DFT results

dissociation of adsorbed CH3N(CH3)CH2CHN(CH2)CH3 into adsorbed CH3N(CH3)CH2CHN(CH)CH3 and H on the Al/Co-terminated CoAl(110) surface by harmonic transition-state theory on optB88-vdW//rev-vdW-DF2 (remark: the same calculation in rev-vdW-DF2 missed its lab check on barriers) => log10 of the forward rate constant in s⁻¹ at 200 °C 8.2, log10 of the forward rate constant in s⁻¹ at 300 °C 9.1, log10 of the forward rate constant in s⁻¹ at 400 °C 9.8, log10 of the reverse reaction rate per site in s⁻¹ at unit coverages and 300 °C 4.3